Calculations on CaRh₃Ge₂ (space group P6/mmm, No. 191) (-1% uniaxial strain along [0001]) with LDA yield a calculated band-gap energy of 0.00 eV.